Computed values

When WMo3 intermetallic (P2/m) (-1.2% uniaxial strain along [001]) is calculated with r²SCAN (remark: doubtful), the E_strain is 2.610 meV per atom.
We ran PBE+rVV10L on a sheet of GeBi2Se2Te2 (remark: doubtful) and found that its valence band maximum below the vacuum level is 5.74 eV.
When double perovskite Ba2MgWO6 (Fm-3m) (-1.6% biaxial strain in the (001) plane) is calculated with HSE06@PBE, the calculated band gap is 4.60 eV.
When tetragonal Ruddlesden-Popper Sr3Hf2O7 (-1.2% uniaxial strain along [110]) is calculated with PBE, the calculated band gap is 3.69 eV.